Calculated properties

Task: estimate the DFT-HSE06 result for Cu₂ZnSiTeSe₃ (Cm).
Answer: calculated Eg (direct) 1.37 eV, calculated band-gap energy (incl. SOC) 1.29 eV, ρ 5.33 g/cc and ΔE vs. competing phases 17 meV/atom